DFT results

Compound, Symmetry, System, Functional, Remark, Result
TiGeO4, P21/c, -1.5% [100] uniaxial strain, PBEsol, -, energy difference ΔE with respect to the unstrained lattice 1.722 meV/atom; uniaxial stress (tension positive) -3.281 GPa
CuInSn2P4, I-4, +2.4% [001] uniaxial strain, PBE, -, energy difference ΔE with respect to the unstrained lattice 2.749 meV/atom; uniaxial stress (tension positive) 1.559 GPa
ordered MoSe0.25Te1.75, P3m1, "(0001) plane strained biaxially by +1.5%, remaining dimensions unchanged", rev-vdW-DF2, doubtful, energy difference ΔE with respect to the unstrained lattice 5.222 meV/atom
RhCo, R-3m, -1% [11-20] uniaxial strain, CHGNet 0.3.0 (machine-learned potential), -, energy difference ΔE with respect to the unstrained lattice 0.627 meV/atom; uniaxial stress (tension positive) -1.562 GPa
Sr3HfTi2O9, P4/mmm, biaxially strained by -0.8% in the (110) plane, r²SCAN, -, energy difference ΔE with respect to the unstrained lattice 2.074 meV/atom; avg. in-plane stress (+ = tension) -3.098 GPa
Fe2OSe, Cmmm, biaxially strained by +2% in the (001) plane, PBEsol, doubtful, energy difference ΔE with respect to the unstrained lattice 5.564 meV/atom
ordered In0.5Ga0.5P, P3m1, -1% [0001] uniaxial strain, GFN1-xTB (tight binding), -, energy difference ΔE with respect to the unstrained lattice 0.969 meV/atom; uniaxial stress (tension positive) -1.271 GPa
NbMo3, Cmmm, -1% [010] uniaxial strain, PET-OMat-S (machine-learned potential), -, energy difference ΔE with respect to the unstrained lattice 1.156 meV/atom; uniaxial stress (tension positive) -2.274 GPa
In9Al2GaTe3Se9, P31m, biaxially strained by -1% in the (0001) plane, MACE-MPA-0+D3(BJ) (machine-learned potential), -, energy difference ΔE with respect to the unstrained lattice 1.577 meV/atom; avg. in-plane stress (+ = tension) -0.849 GPa
TiWRu2, P4/mmm, biaxially strained by -1.5% in the (001) plane, PET-OMAD-S (machine-learned potential), -, energy difference ΔE with respect to the unstrained lattice 6.608 meV/atom; avg. in-plane stress (+ = tension) -5.003 GPa
Al2Cu, P-3m1, biaxially strained by -2% in the (0001) plane, EAM (force field), -, energy difference ΔE with respect to the unstrained lattice 10.38 meV/atom; avg. in-plane stress (+ = tension) -6.412 GPa
MnP-type palladium monogermanide, -, -2.25% [001] uniaxial strain, PBE, -, energy difference ΔE with respect to the unstrained lattice 2.534 meV/atom; uniaxial stress (tension positive) -1.962 GPa